Computed values

crystal, system, functional, remark, harmonic wavenumber [cm-1]
clean Si(001)-(2×1) surface, "gain peak (mostly the Si-H stretch of SiH bonded to two Si and Sn) in the infrared difference spectrum (after less before, reacting groups only, field normal to the surface, 20 cm-1 line width) of the step SiH4(g) → SiH3* + H* (at the two atoms of one dimer (bare Si and bare Sn)), computational cell 2.4 nm² in area", r²SCAN+rVV10, the product may have lower forms, 2161